ωB97M-V/SMD//B3LYP-D4 gives the first intermediate in HBr-induced W–O bond rupture in water for a WO₂(OH)–OWO₂OH cluster representing WO₃ (3 further explicit waters, etchant at 1 mol/L, its parts already together, a path on which the metal first binds the new group; at this point: with the bond whole and a new group other than water on the metal) a W-O Wiberg bond order (bond to the leaving group) of 0.82, an intrinsic atomic orbital charge on the central W of 1.91 e, an intrinsic atomic orbital charge on the leaving O of -0.81 e and a W-Br Wiberg bond order (new bond) of 0.60.